DFT results

formula  system  method  remark  post-reaction IR intensity summed over their stretching modes, with the field perpendicular to the surface [km/mol]
α-cristobalite SiO2(101) with 4.9 single silanols per nm²  those unreacted O-H bonds that were held in place (4 per cell) around the step O-HfCl3* + H2O → O-HfCl2(OH)* + HCl (earlier: HfCl4 binds at O-H and loses Cl as HCl), 1.6 nm² cell  finite-field PBEsol  not checked against measurements; the product may have lower forms; each bond is taken as a local mode  204